[r2SCAN on HSE06 geometries] zinc-blende SiGe (space group F4̄3m), Si-site Fe, an ordered alloy, charge -2, spin 2, about Td symmetry, nucleus: Ge with 4 Si at 2.39 to 2.40 Å, 6.06 Å from the atom with the most spin, mean of 12 alike (remark: the isotropic part lacks core polarization): isotropic component of the germanium-73 hyperfine tensor = -0.99 MHz, anisotropic ⁷³Ge hyperfine coupling constant b (A∥ = a + 2b) = -0.28 MHz
[HSE] alpha-Al₂O₃ (space group R3̄c), defect pair of Al-site Ge and Al-site Zr, charge +1, spin 1/2, about C3 symmetry, nucleus: Ge with 3 O at 1.82 Å, part of the defect and with the most spin (remark: this charge is never the stable one; the isotropic part lacks core polarization): isotropic component of the germanium-73 hyperfine tensor = -972 MHz, anisotropic ⁷³Ge hyperfine coupling constant b (A∥ = a + 2b) = -13.5 MHz